Task: estimate the DFT (r2SCAN) result for Ni60Nb40 (amorphous) (non-spin-polarized) (remark: not checked against measurements; a learned potential made the glass; rough, from one cell).
Answer: bulk modulus 210 GPa

Q: What does DFT (r2SCAN) give for amorphous Ru72B28 (without spin) (remark: not checked against measurements; a learned potential made the glass; rough, from one cell)?
A: The bulk modulus is 310 GPa.

Task: estimate the DFT (r2SCAN) result for cubic N1 Zr1 (space group Fm-3m).
Answer: bulk modulus (uniform strain with no internal relaxation) 263 GPa

Task: estimate the DFT (r2SCAN) result for Nb (space group Im-3m).
Answer: bulk modulus (uniform strain with no internal relaxation) 174 GPa

Q: What does DFT (r2SCAN) give for hexagonal N1 Ta1 (space group P-62m)?
A: The bulk modulus (uniform strain with no internal relaxation) is 334 GPa.

Q: What does DFT (r2SCAN) give for IrAl (space group Pm-3m)?
A: The bulk modulus (uniform strain with no internal relaxation) is 253 GPa.

Task: estimate the DFT (r2SCAN) result for Ta36Si14N50 (amorphous) (non-spin-polarized) (remark: not checked against measurements; a learned potential made the glass; rough, from one cell).
Answer: bulk modulus 190 GPa

Task: estimate the DFT (r2SCAN) result for amorphous Ta39Al14N47 (without spin) (remark: not checked against measurements; a learned potential made the glass; rough, from one cell).
Answer: bulk modulus 220 GPa